r2SCAN run on CaAuZn2Sn [I4mm] finished: unscreened plasma energy of free electrons = 6.06 eV, least unscreened plasma energy over polarisations = 5.64 eV, lowest plasmon = 11.60 eV, sunlight absorbed by an opaque piece = 39 %, daylight through a 10 nm film = 23 %, width of hyperbolic range = 0.00 eV
r2SCAN+U+rVV10 run on Rb₂CuBr₄ [P4/mmm, #123] finished: volume = 36.0 Å³/atom
r2SCAN run on K₂CuGeBr₅ [Cmc2₁, #36] finished: r2SCAN gap without the coupling = 1.35 eV
r2SCAN run on KRuF₆ [R-3m, #166] finished: shear modulus = 9.9 GPa, Young's modulus = 25.9 GPa, Poisson ratio = 0.30, density = 3.54 g/cm³, hydrostatic bulk modulus = 21.8 GPa, universal anisotropy index = 0.53
r2SCAN run on La₃Pd₅ [P-62m, #189] finished: bulk modulus = 90 GPa
r2SCAN+rVV10 run on FrKNaSb [P-3m1, #164] finished: hole mass (in the ab plane) = 2.5 m_e, hole mass (along c) = 4.3 m_e
r2SCAN run on YSc₃Hf₂N₆ [C2/m, #12] finished: volume = 11.9 Å³/atom
r2SCAN run on Zr8Pd3Zn [P4/mmm] finished: energy of formation = -0.43 eV/atom
r2SCAN run on r-TiAl₂ finished: field gradient Vzz (Ti) = -1.59 ×10²¹ V/m², field gradient's asymmetry (Ti) = 0.91, quadrupole coupling size (Ti) = 9.50 MHz, highest NQR line (Ti) = 1.86 MHz
r2SCAN run on Ir₂Pd₃ [R-3m, #166] finished: electrons per atom (filled shells, Ir 5d) = 7.8, band centre from the Fermi level (filled shells, Ir 5d) = -3.84 eV, electrons per atom (filled shells, Pd 4d) = 9.2, band centre from the Fermi level (filled shells, Pd 4d) = -2.78 eV
r2SCAN+U run on CaMnO₃ [Cmcm, #63] finished: site moments (Mn) = 2.64 μB; vs experimental value: CaMnO3 (perovskite, Pnma): ordered moment 2.6 μB (for Mn, neutron diffraction)
r2SCAN+U+rVV10 shifted to the HSE06 gap run on Sn₂VF₆ [C2/m, #12] finished: refractive index at 589 nm (at 24° from a) = 1.87, refractive index at 589 nm (at 12° from c) = 1.94, refractive index at 589 nm (along b) = 1.96